Calculated properties

compound, symmetry, case, functional, density of states within about 0.4 eV of the Fermi energy [states/eV per atom], near-EF spin polarization [%], total magnetic moment per cell [Bohr magnetons], highest spin magnetic moment among all atomic sites [Bohr magnetons]
Sr3Ti2RuO9 (strontium titanium ruthenium oxide), "P-3m1, no. 164", "Rb incorporated on the Sr sublattice (site 2 of 2), sublattice concentration 1/6", r²SCAN, 0.124, -98.09, 5, 1.577